Simulation summary

monoclinic HfO₂ (space group P2₁/c), Br substituting for O (Br_{O}), charge 0, spin 1/2, on the O site with 3 Hf at a mean 2.08 Å, about C1 symmetry, nucleus: Hf with 6 O at 2.08 to 2.24 Å and 1 Br at 2.49 Å, with the most spin / PBEsol on HSE06 geometries (remark: hardly checked against measurements for such a metal; the orbital term is left out, and may be large; the isotropic part lacks core polarization) / Hf-177 isotropic HFCC -3.66 MHz / ¹⁷⁷Hf anisotropic hyperfine parameter b (A∥ = a + 2b) -6.47 MHz